{"compound": "Co9S8", "space_group": "I4/mmm", "method": "PBE", "density of states N(E) averaged over approximately E_F ± 0.4 eV [states/eV per atom]": 0.448}
{"compound": "C₂HfTa", "space_group": "No. 166", "system": "chlorine substituting for carbon (Cl_C), 7.14% Cl doping", "method": "LDA", "density of states N(E) averaged over approximately E_F ± 0.4 eV [states/eV per atom]": 0.246}
{"compound": "Fe₃Mn₃Si₂", "space_group": "No. 160", "system": "antimony substituting for silicon (Sb_Si) (next to 6 Fe and 2 Mn), on 1 of 8 sublattice sites", "method": "PBE", "remark": "doubtful", "density of states N(E) averaged over approximately E_F ± 0.4 eV [states/eV per atom]": 0.772, "DOS spin polarization near E_F [%]": 46.46, "net spin magnetisation per cell [Bohr magnetons]": 21.1, "largest local magnetic moment (spin contribution) [Bohr magnetons]": 2.497}
{"compound": "CGeSi₂", "space_group": "No. 160", "system": "phosphorus substituting for germanium (P_Ge), 14.3% P doping", "method": "PBE", "density of states N(E) averaged over approximately E_F ± 0.4 eV [states/eV per atom]": 0.172}
{"compound": "TiNi3-type Pd₃Th", "system": "neutral interstitial hydrogen (Hᵢ), 32-atom supercell", "method": "PBEsol", "density of states N(E) averaged over approximately E_F ± 0.4 eV [states/eV per atom]": 0.228}
{"compound": "La₂Sb", "space_group": "No. 139", "system": "neutral antimony vacancy defect (v_Sb), 30-atom supercell", "method": "PBEsol", "density of states N(E) averaged over approximately E_F ± 0.4 eV [states/eV per atom]": 1.246}
{"compound": "C15 Au₂Na", "system": "platinum substituting for gold (Pt_Au), 25% Pt doping", "method": "LDA", "density of states N(E) averaged over approximately E_F ± 0.4 eV [states/eV per atom]": 0.295}
{"compound": "MoN₂Ta", "space_group": "No. 164", "method": "PBEsol", "density of states N(E) averaged over approximately E_F ± 0.4 eV [states/eV per atom]": 0.378}